BaMn₂P₂ (barium manganese phosphide), (101) film, ca. 11 Å thick
functional: PBE
density of states within about 0.2 eV of the Fermi level: 0.677 states/eV per atom
spin polarisation near the Fermi level: -37.75 %
largest spin moment on one atom: 2.807 μB

hcp Tl(0001) surface, thickness t = 13.9 Å
functional: PBE
density of states within about 0.2 eV of the Fermi level: 0.532 states/eV per atom

intermetallic CaZrAl₂Pb₂(100) surface (I4mm), thickness t = 8.5 Å
functional: PBEsol
remark: doubtful
density of states within about 0.2 eV of the Fermi level: 0.683 states/eV per atom

tetragonal rutile VO₂(001) surface, thickness t = 7.1 Å
functional: PBE
density of states within about 0.2 eV of the Fermi level: 0.452 states/eV per atom
spin polarisation near the Fermi level: 95.23 %
largest spin moment on one atom: 0.989 μB

PdNiSi₂ (palladium nickel silicide) (Pmn2₁), (100) surface plane, thickness t = 8.5 Å
functional: PBE
density of states within about 0.2 eV of the Fermi level: 0.398 states/eV per atom

rock-salt TiN(001) surface, thickness t = 19.1 Å
functional: PBEsol
density of states within about 0.2 eV of the Fermi level: 0.413 states/eV per atom

MnVO4 (Pmn21), (100) surface, 7.2 Å film
functional: WC
density of states within about 0.2 eV of the Fermi level: 0.194 states/eV per atom
spin polarisation near the Fermi level: 95.16 %
largest spin moment on one atom: 3.699 μB

Zr₂N (zirconium nitride) (P4₂/mnm), (100) surface plane, thickness t = 10.7 Å
functional: PBEsol
density of states within about 0.2 eV of the Fermi level: 0.898 states/eV per atom

Ta₂W₂CN₃(100) surface (Imm2), thickness t = 5.8 Å
functional: PBEsol
density of states within about 0.2 eV of the Fermi level: 0.491 states/eV per atom

TaWGe2Si2 (C2/m), (100) surface, 12.3 Å film
functional: r2SCAN
density of states within about 0.2 eV of the Fermi level: 0.496 states/eV per atom

ThHg2, (11-20) film, about 7 Å thick
functional: PBEsol
density of states within about 0.2 eV of the Fermi level: 0.987 states/eV per atom

anti-rutile Ti₂N(001) surface, thickness t = 4.5 Å
functional: revPBE
density of states within about 0.2 eV of the Fermi level: 1.066 states/eV per atom

Ta₂NbGe₆ (tantalum niobium germanide) (C222), (001) surface plane, thickness t = 6.8 Å
functional: r2SCAN
density of states within about 0.2 eV of the Fermi level: 0.904 states/eV per atom

intermetallic CoAg(11-20) surface (P-6m2), thickness t = 5.4 Å
functional: PBE
density of states within about 0.2 eV of the Fermi level: 1.241 states/eV per atom
spin polarisation near the Fermi level: -75.88 %
largest spin moment on one atom: 1.825 μB

Pr2O2Se (P-3m1), (11-20) surface, 3.9 Å film
functional: PBEsol
density of states within about 0.2 eV of the Fermi level: 2.490 states/eV per atom
spin polarisation near the Fermi level: 100 %
largest spin moment on one atom: 1.813 μB

HfNbN2 (P-3m1)
functional: LDA
density of states within about 0.2 eV of the Fermi level: 0.289 states/eV per atom

ZrTi2N3 (I4/mmm), (110) surface, 6.5 Å film
functional: r2SCAN
density of states within about 0.2 eV of the Fermi level: 0.375 states/eV per atom

Nb (Im-3m), (001) surface, 6.6 Å film
functional: r2SCAN
density of states within about 0.2 eV of the Fermi level: 1.616 states/eV per atom

NbO (niobium oxide) (Pm-3m), (110) surface plane, thickness t = 13.8 Å
functional: r2SCAN
density of states within about 0.2 eV of the Fermi level: 0.499 states/eV per atom

MnFe6 (C2/m), (100) surface, 13.1 Å film
functional: BLYP
density of states within about 0.2 eV of the Fermi level: 1.064 states/eV per atom
spin polarisation near the Fermi level: 21.88 %
largest spin moment on one atom: 2.760 μB

intermetallic Fe₂Co(100) surface (Fmmm), thickness t = 7.1 Å
functional: WC
density of states within about 0.2 eV of the Fermi level: 0.984 states/eV per atom
spin polarisation near the Fermi level: -66.37 %
largest spin moment on one atom: 2.928 μB

Sr₃Fe₂O₅ (strontium iron oxide) (Immm), (010) surface plane, thickness t = 3.8 Å
functional: PBEsol
density of states within about 0.2 eV of the Fermi level: 0.289 states/eV per atom
spin polarisation near the Fermi level: -98.90 %
largest spin moment on one atom: 2.960 μB

NbTa₂O₆ (niobium tantalum oxide) (P-3m1)
functional: r2SCAN
density of states within about 0.2 eV of the Fermi level: 0.565 states/eV per atom

MgZn2-type YRe₂(10-10) surface, thickness t = 4.7 Å
functional: AM05
density of states within about 0.2 eV of the Fermi level: 0.942 states/eV per atom